Simulation summary

formula & space group & method & result \\
\hline
LaCuTa$_2$O$_7$Cl & P4/mmm, No. 123 & r2SCAN meta-GGA & band-gap shift per unit pressure 4.2 meV/GPa; calculated hydrostatic deformation potential of the gap (dE_g/dlnV) -0.68 eV; calculated logarithmic volume derivative of the minimum direct bandgap -1.55 eV; normalized volume derivative of the magnetic moment, (V/M)(dM/dV) 0.26; modulus of hydrostatic compression 161 GPa \\
CrRuO4 & Cmmm, No. 65 & r²SCAN+U & worst-axis resistivity scaling figure of merit ρ$_0$ × λ 25.1 ×10⁻¹⁶ Ω m²; current spin polarisation P 67 % \\
MgHf2ZrRh4 & R-3m & r2SCAN meta-GGA & C$_{abs}$/V of a small sphere in water (400–700 nm) 14 μm²/μm³; C$_{abs}$/V of a small sphere in water (700–1350 nm) 9.1 μm²/μm³ \\
Ru$_2$InSn & Fm$\bar{3}$m, No. 225 & r2SCAN meta-GGA & avg. Bader charge (Ru) -0.65 e; avg. Bader charge (In) 0.67 e; avg. Bader charge (Sn) 0.62 e \\